Computed values

Cl replacing C complexed with vanadium replacing Si in 4H-SiC (4H polytype, charge +3, spin 1/2, on the quasi-cubic site of C and the quasi-cubic site of Si, about Cs symmetry, nucleus: Cl with 3 Si at 2.30 to 2.31 Å and 1 V at 2.47 Å, part of the defect, 2.47 Å from the atom with the most spin) was studied in HSE06 hybrid DFT, where its quadrupole coupling eQVzz/h of ³⁵Cl equals 2.98 MHz, its field-gradient asymmetry η equals 0.38, its net spin on the atom (in its Voronoi cell) equals 0.004 electrons, its net s spin on the atom (in its PAW sphere) equals -0.001 electrons, its net p spin on the atom (in its PAW sphere) equals -0.004 electrons and its net d spin on the atom (in its PAW sphere) equals 0.002 electrons.